DFT results

With HISS, we obtain for defect complex of an oxygen vacancy and an added sulfur atom near the a-Al2O3/a-InGaZn4O7 heterointerface (distance from interface 1 into the amorphous Al2O3: 0.2 Å) (remark: one site in one model; a nearby site is lower; a lower state of another sort isn't counted; a lower structure may be missing; not checked against measurements) a passivation reaction energy (negative if exothermic) exchanging atoms with orthorhombic S8 (Fermi level at mid-gap of amorphous InGaZn4O7) of 0.27 eV and a passivation energy by reaction with H2S and release of H2, negative if exothermic, Fermi level at midgap of amorphous InGaZn4O7 of 0.76 eV. With HSE06, we obtain for an O vacancy with added S near the interface of amorphous Al2O3 on amorphous InGaZnO4 (6.4 Å into the amorphous InGaZnO4 from interface 1) (remark: one site in one model; the defect moves or rebonds away from this site; a lower structure may be missing; its depth differs with its charge; not checked against measurements) a passivation reaction energy (negative if exothermic) exchanging atoms with orthorhombic S8 (Fermi level at mid-gap of amorphous InGaZnO4) of 1.29 eV and a passivation energy by reaction with H2S and release of H2, negative if exothermic, Fermi level at midgap of amorphous InGaZnO4 of 1.71 eV.